DFT results

[r2SCAN+rVV10] CrB(010)/MgGeO3(110) stack: minimum interfacial distance = 1.72 Å, interfacial dipole shift = 0.10 eV
[r2SCAN+rVV10 with HSE06 band edges] Cmce Ba5Sb4(100) on P42/mnm SnO2(110): ΔE_v (Ba5Sb4 relative to SnO2) = 2.89 eV, ΔE_c (Ba5Sb4 relative to SnO2) = 0.75 eV
[r²SCAN] Ni2Ga3 deposited on GaAs(110): interface energy per unit area = 1.17 J/m^2
[r2SCAN with HSE06 band edges] ZrVSi deposited on GaN(000-1) (remark: this method failed its lab check): Schottky barrier height for electrons = 0.74 eV, Schottky barrier height for holes = 2.41 eV
[r2SCAN+rVV10] As2Te3(001)/BaCu2Se2(101) stack: ideal work of separation (W_sep) = 0.65 J/m^2, minimum interfacial distance = 2.33 Å, interfacial dipole shift = -0.08 eV
[r2SCAN+rVV10] OsAl2(101)/cubic HfO2(111) stack: ideal work of separation (W_sep) = 1.45 J/m^2, minimum interfacial distance = 1.80 Å, interfacial dipole shift = 1.40 eV
[dielectric-dependent PBE0] amorphous Al0.9Ge0.1O1.55 on Ge (remark: a learned potential made the glass; this method failed its lab check): calculated E_g of the dielectric = 7.010 eV
[r2SCAN+rVV10 with HSE06 band edges] ZnSiN2(010)/cubic ZrO2(110) interface: ΔE_v (ZnSiN2 relative to ZrO2) = 1.59 eV, ΔE_c (ZnSiN2 relative to ZrO2) = 1.48 eV
[r2SCAN+rVV10 with HSE06 band edges] BaMgF4(010)/BaHfN2(001) interface: ΔE_v (BaMgF4 relative to BaHfN2) = -6.29 eV, ΔE_c (BaMgF4 relative to BaHfN2) = 1.03 eV
[r2SCAN+rVV10 with HSE06 band edges] R-3 MgPSe3(0001) on C2/c ZnSiO3(100): ΔE_v (MgPSe3 relative to ZnSiO3) = 0.55 eV, ΔE_c (MgPSe3 relative to ZnSiO3) = -2.00 eV
[r2SCAN+rVV10] Pd2B(101)/RbAgO(101) stack: minimum interfacial distance = 2.01 Å, interfacial dipole shift = 2.95 eV
[r2SCAN+rVV10] SiC2N4(110)/TlInS2(0001) stack: ideal work of separation (W_sep) = 0.19 J/m^2, minimum interfacial distance = 2.41 Å, interfacial dipole shift = 1.37 eV
[r2SCAN+rVV10] ZnTe(100)/cubic CdS(100) interface, coincidence cell 2: ΔE_v (ZnTe relative to CdS) = 1.31 eV
[r²SCAN] GaP on Si(001) with N incorporated on Si sites at the interface, impurity sheet density 1.69×10¹⁴ cm⁻² (remark: another sort of site lies lower): energy difference ΔE for Si-site substitution in bulk-like Si, measured from the main interface site = 0.52 eV, energy of an interstitial in bulk Si relative to the main interface site = 0.29 eV, ΔE (substituting for Si in Si atomic layer 7, with respect to the main interfacial site) = 0.56 eV, relative energy (Si site in the 3rd Si atomic layer vs. main interface site) = 0.60 eV, energy at the substitutional site in the second Si atomic layer relative to the main interface site = 0.00 eV, ΔE (main interface site → interfacial interstitial site) = -0.28 eV
[HSE06+SOC] GaSb/In0.375Ga0.625Sb on GaSb(001): ΔE_c (In0.375Ga0.625Sb relative to GaSb) = -0.131 eV, ΔE_v (GaSb relative to In0.375Ga0.625Sb) = -0.129 eV, calculated band gap E_g of GaSb = 0.589 eV, calculated band gap E_g of In0.375Ga0.625Sb = 0.329 eV
[r2SCAN with HSE06 band edges] RhGa on ZnTe(001) (remark: this method failed its lab check): Schottky barrier height for electrons = 1.28 eV, Schottky barrier height for holes = 0.68 eV
[r²SCAN] CrHf on amorphous Al2O3 (remark: a learned potential made the glass): workfunction of the detached gate metal = 3.441 eV, W_sep (unrelaxed) = 3.560 J/m^2
[r2SCAN+rVV10] monoclinic HfZrO4(102) [ferroelectric hafnia (210)]/RuP2(010) stack: ideal work of separation (W_sep) = 1.27 J/m^2, minimum interfacial distance = 2.25 Å, interfacial dipole shift = -0.39 eV
[r2SCAN+rVV10] R-3m GaGeTe(0001) on R-3m KYS2(0001): ideal work of separation (W_sep) = 0.21 J/m^2, minimum interfacial distance = 3.74 Å, interfacial dipole shift = 1.79 eV
[r²SCAN] HfIr3 deposited on Si(001): interface energy per unit area = 0.26 J/m^2
[r2SCAN+rVV10 with HSE06 band edges] I4/m Ba2CaWO6(112) on R-3m Ba2NF(10-14): ΔE_v (Ba2CaWO6 relative to Ba2NF) = -2.39 eV, ΔE_c (Ba2CaWO6 relative to Ba2NF) = 0.02 eV
[r2SCAN+rVV10] Ca(001) on Ta-ended Ta2N(0001) (ε-Fe2N structure): separation work = 2.26 J/m^2, min(W_sep, 2γ_metal) = 1.10 J/m^2, contact angle = 0 deg, separation between the metal and substrate slabs = 2.68 Å
[r2SCAN+rVV10 with HSE06 band edges] PdS2 on ZrS2 (remark: this method failed a lab check: barrier for holes): ΔE_v (ZrS2 relative to PdS2) = -0.715 eV
[r2SCAN+rVV10] CeO2(110)/Bi2In4S9(001) stack: ideal work of separation (W_sep) = 1.16 J/m^2, minimum interfacial distance = 2.25 Å, interfacial dipole shift = -1.80 eV